{"formula": "Cd5ZnS3Se3", "sg": "R3", "case": "As substituting for Se (site 3 of 3), 1 in 12", "xc": "DFT (LDA)", "remark": "doubtful", "net spin moment of the cell [μB]": 0.251, "largest spin moment on one atom [μB]": 0.039}
{"formula": "rhombohedral GdCsS2", "sg": "R-3m", "case": "neutral Gd vacancy (V_Gd), supercell of 28 atoms", "xc": "DFT-PBEsol", "net spin moment of the cell [μB]": 39, "largest spin moment on one atom [μB]": 6.904}